Ga2AlPN2 in #119 / DFT (PBEsol) / ΔE_f -0.64 eV per atom
Ir2P (diiridium phosphide) in #225 / DFT (PBE) / ΔE_f -0.40 eV per atom